Simulation summary

Compound & Case & Functional & Remark & Shortest adsorbate–surface Ru–Co distance (Ru of the adsorbate, Co of the surface) [Å] & Shortest adsorbate–surface C–Co distance (C of the adsorbate, Co of the surface) [Å] & Δd_max(Ru–C)/d0 upon adsorption [%] & net molecular charge in the adsorbed state (Bader partitioning) [e] \\
\hline
Co(0001) (clean surface) & (1-ethyl-1,4-cyclohexadiene)(ethylbenzene)ruthenium adsorbed, 1.47 nm² of surface per supercell & r²SCAN+rVV10 & the adsorbed molecule has a nearly broken bond & 2.40 & 2.06 & 108 & -0.72 \\